silyl-transfer reaction MoO₂I₂ + SiH₂Cl₂ → MoO₂(SiHCl₂)I + HI in the gas phase; ωB97X-D3(BJ); R_Mo–I (reacting bond in reactant 1) 2.57 Å; first-reactant Mayer bond order for the Mo–I bond that undergoes reaction 1.12; Hirshfeld charge q_Mo in reactant 1 0.75 e; H–Si bond length (reacting bond, second reactant) 1.47 Å; Mayer bond order of the reacting H-Si bond in the second reactant 0.94